Simulation summary

[r2SCAN+U] NaMo2(PO4)3 (C2): n(Mo 4d) per atom summed over filled states = 3.7, mean energy of the filled molybdenum 4d states measured from the valence band edge = -3.90 eV, n(P 3p) per atom summed over filled states = 1.0, mean energy of the filled phosphorus 3p states measured from the valence band edge = -6.33 eV, n(O 2p) per atom summed over filled states = 5.0, mean energy of the filled oxygen 2p states measured from the valence band edge = -4.09 eV
[r²SCAN] FeIr (Pnma): n(Fe 3d) per atom summed over filled states = 6.6, iron 3d band centre (filled states only, Fermi level at zero) = -3.36 eV, n(Ir 5d) per atom summed over filled states = 8.0, iridium 5d band centre (filled states only, Fermi level at zero) = -3.65 eV
[r2SCAN+rVV10] AgNaS5 (P2/c, No. 13): n(Ag 4d) per atom summed over filled states = 9.8, mean energy of the filled silver 4d states measured from the valence band edge = -3.27 eV, n(S 3p) per atom summed over filled states = 4.3, mean energy of the filled sulfur 3p states measured from the valence band edge = -3.69 eV
[r2SCAN+rVV10] Se6SnTl2Zr2 (C2/m, No. 12): n(Sn 5p) per atom summed over filled states = 1.7, n(Se 4p) per atom summed over filled states = 4.6, mean energy of the filled selenium 4p states measured from the valence band edge = -2.76 eV
[r²SCAN] Ca3MoN3 (Cmcm): n(Mo 4d) per atom summed over filled states = 4.5, molybdenum 4d band centre (filled states only, Fermi level at zero) = -3.63 eV, n(N 2p) per atom summed over filled states = 4.5, nitrogen 2p band centre (filled states only, Fermi level at zero) = -3.72 eV
[r2SCAN+rVV10] C15H14N2OS (P-1, No. 2): n(N 2p) per atom summed over filled states = 3.4, mean energy of the filled nitrogen 2p states measured from the valence band edge = -5.84 eV, n(S 3p) per atom summed over filled states = 4.4, mean energy of the filled sulfur 3p states measured from the valence band edge = -1.25 eV
[r2SCAN+rVV10] C6H7NO6S2 (P-1, No. 2): n(C 2p) per atom summed over filled states = 2.9, mean energy of the filled carbon 2p states measured from the valence band edge = -4.09 eV, n(H 1s) per atom summed over filled states = 0.5, mean energy of the filled hydrogen 1s states measured from the valence band edge = -5.50 eV, n(O 2p) per atom summed over filled states = 4.8, mean energy of the filled oxygen 2p states measured from the valence band edge = -3.32 eV
[r²SCAN] AlMn8V3 (P3m1, No. 156): n(V 3d) per atom summed over filled states = 3.9, vanadium 3d band centre (filled states only, Fermi level at zero) = -1.76 eV, n(Mn 3d) per atom summed over filled states = 5.8, manganese 3d band centre (filled states only, Fermi level at zero) = -2.57 eV, n(Al 3p) per atom summed over filled states = 2.7, aluminum 3p band centre (filled states only, Fermi level at zero) = -3.53 eV
[r²SCAN] Yb2CdGe2 (P4/mbm): n(Yb 5d) per atom summed over filled states = 2.0, ytterbium 5d band centre (filled states only, Fermi level at zero) = -3.13 eV, n(Yb 4f) per atom summed over filled states = 13.7, ytterbium 4f band centre (filled states only, Fermi level at zero) = -0.33 eV, n(Cd 4d) per atom summed over filled states = 9.9, cadmium 4d band centre (filled states only, Fermi level at zero) = -9.05 eV
[r2SCAN+rVV10] C15H17NO5S2 (P2_1, No. 4): n(N 2p) per atom summed over filled states = 3.7, mean energy of the filled nitrogen 2p states measured from the valence band edge = -5.61 eV, n(S 3p) per atom summed over filled states = 3.3, mean energy of the filled sulfur 3p states measured from the valence band edge = -3.20 eV
[r2SCAN+rVV10] Co2PdTa4Se12 (C2/m): n(Co 3d) per atom summed over filled states = 7.8, cobalt 3d band centre (filled states only, Fermi level at zero) = -1.89 eV, n(Pd 4d) per atom summed over filled states = 9.0, palladium 4d band centre (filled states only, Fermi level at zero) = -3.04 eV, n(Ta 5d) per atom summed over filled states = 3.9, n(Se 4p) per atom summed over filled states = 4.3
[r2SCAN+rVV10] Ba6FNSn2 (Fm-3m, No. 225): n(N 2p) per atom summed over filled states = 4.8, nitrogen 2p band centre (filled states only, Fermi level at zero) = -2.25 eV, n(F 2p) per atom summed over filled states = 5.7, fluorine 2p band centre (filled states only, Fermi level at zero) = -7.48 eV